Simulation summary

MEAM (force field) predicts that cubic C7 Si1 (P$\bar{4}$3m) (+2.4% biaxial strain parallel to (001), zero out-of-plane strain) has an E(ε) − E(0) of 10.33 meV/atom and an average in-plane normal stress (+ tensile, − compressive) of 11.10 GPa. PET-OMAD-S (machine-learned potential) gives Cs6OCl4 (R-3c) (+0.8% uniaxial strain along [11-20]) an E(ε) − E(0) of 0.119 meV/atom and a uniaxial stress (tension positive) of 0.126 GPa. DFT-PBEsol predicts that trigonal Hg2 S1 Te1 (P3m1) ([0001] axis strained uniaxially by -2%) has an E(ε) − E(0) of 2.358 meV/atom and a uniaxial stress (tension positive) of -1.184 GPa. PET-OMat-S+D3(BJ) (machine-learned potential) predicts that HfZrSe4 (I-4m2) (-3% uniaxial strain along [001]) has an E(ε) − E(0) of 3.507 meV/atom and a uniaxial stress (tension positive) of -1.533 GPa.